DFT results

| formula | symmetry | system | theory | electron band mass [m₀] |
|---|---|---|---|---|
| Sc4InYN6 | Cm | - | WC | 0.30 |
| Al$_4$GeSiS$_{10}$ | Pmn2$_1$, no. 31 | biaxial ε$_∥$ = -0.8%, (001) plane | GGA-PBE | 0.46 |